Simulation summary

orthorhombic MnPt4Zn3 (No. 47); r2SCAN; total magnetic moment per atom 0.58 μ_B/atom
rhombohedral Te2V (No. 160), 2D form, 4-layer; LDA; total magnetic moment per atom 0.21 μ_B/atom
orthorhombic Hf2O8TiW (001) (No. 71), 10.1-Å-thick slab; r2SCAN (remark: doubtful); total magnetic moment per atom 0.17 μ_B/atom
tetragonal Fe3Pd5 (No. 123); HSEsol; total magnetic moment per atom 1.45 μ_B/atom
tetragonal AlFe2 (100) (No. 139), 4.3-Å-thick slab; HSE06; total magnetic moment per atom 1.98 μ_B/atom
monoclinic ordered Ba0.5Ca0.5IrO4 (No. 5); vdW-DF-C09; total magnetic moment per atom 0.17 μ_B/atom
ferrous pseudobrookite (FeO5Ti2); HSE06; total magnetic moment per atom 0.50 μ_B/atom
tetragonal CrRh (110) (No. 123), 7.4-Å-thick slab; v2-sregTM; total magnetic moment per atom 1.59 μ_B/atom
tetragonal Ni4Zn (110) (No. 87), 3.9-Å-thick slab; HSE06 (remark: doubtful: the cells may be in different spin or electronic states, so their differences needn't come from the stated change); total magnetic moment per atom 0.73 μ_B/atom
D019 Fe3Ge (10-11) (No. 194), 9.0-Å-thick slab; optPBE-vdW; total magnetic moment per atom 1.59 μ_B/atom
Ti2ZnZr3, (110)-cut slab, approx. thickness 9 Å, Hf instead of the outermost Ti; HSE06; total magnetic moment per atom 0.29 μ_B/atom
monoclinic FeMnSi2 (No. 4); HSE06; total magnetic moment per atom 0.98 μ_B/atom
Ir6CoGa5 (Immm); LDA; total magnetic moment per atom 0.19 μ_B/atom
orthorhombic Cs2MnO4Rb (100) (No. 44), 12.5-Å-thick slab; HISS; total magnetic moment per atom 0.25 μ_B/atom
Co3PtRh, (11-20)-cut slab, approx. thickness 8 Å, Ni instead of the outermost Rh; HSE06; total magnetic moment per atom 1.52 μ_B/atom
cubic AsU (No. 225); PBEsol; total magnetic moment per atom 1.06 μ_B/atom
tetragonal Ni2Si2Sm (No. 139); PBEsol; total magnetic moment per atom 1.15 μ_B/atom
Cr2TeO6 (P42/mnm), (001) surface, 13.7 Å film; HSE03 (remark: doubtful: the cell's symmetry or starting geometry may have kept it from a lower structure); total magnetic moment per atom 0.52 μ_B/atom
rhombohedral CoPdPt2 (11-20) (No. 166), 8.1-Å-thick slab; WC; total magnetic moment per atom 0.75 μ_B/atom
hexagonal CdEuSn (10-10) (No. 186), 12.7-Å-thick slab; PBEsol; total magnetic moment per atom 2.37 μ_B/atom
orthorhombic Hf2O8TiV (No. 44); HSEsol; total magnetic moment per atom 0.08 μ_B/atom
hexagonal Ce2In (No. 194); PBEsol; total magnetic moment per atom 0.79 μ_B/atom
Al5Co2Ir2Ni, (110)-cut slab, thickness ≈ 8 Å, indexed as {101} in the underlying tetragonal cell, Pt substituted for the outermost Al; r2SCAN; total magnetic moment per atom 0.25 μ_B/atom
cubic CrRh3 (111) (No. 221), 8.6-Å-thick slab; r2SCAN; total magnetic moment per atom 0.62 μ_B/atom
hexagonal perovskite RbCoCl3 (P63/mmc); PBEsol; total magnetic moment per atom 0.60 μ_B/atom
CoCu4, (0001)-cut slab, film thickness ~10 Å, {111}-oriented with respect to the parent cubic axes; r2SCAN; total magnetic moment per atom 0.35 μ_B/atom
tetragonal B2CoCr2 (101) (No. 127), 5.2-Å-thick slab; HSE06; total magnetic moment per atom 1.31 μ_B/atom
ordered LaP0.8As0.2, (001)-cut slab, film thickness ~11 Å, {110}-oriented with respect to the parent cubic axes, Ce in place of the outermost La; PBEsol+SOC; total magnetic moment per atom 0.13 μ_B/atom
NbMnRuIr (F-43m), (110) surface, 8.7 Å film; vdW-DF; total magnetic moment per atom 1.00 μ_B/atom
monoclinic CoNi5 (001) (No. 10), 18.0-Å-thick slab; vdW-DF-cx; total magnetic moment per atom 0.82 μ_B/atom
MnCoSe2 (P-4m2), sheet, 4 layers; rVV10 (remark: doubtful); total magnetic moment per atom 0.34 μ_B/atom
monoclinic AgAuO16P4Rh2 (No. 12); r2SCAN; total magnetic moment per atom 0.04 μ_B/atom